DFT results

Calculations on Be₂Zn₃SeSTe₃ (Pm) with GLLB-SC yield an electron band mass of 0.18 m_e.
With PBE+D4, we obtain for AgCuAl₂O₄ (P6̄m2) an electron band mass of 0.65 m_e.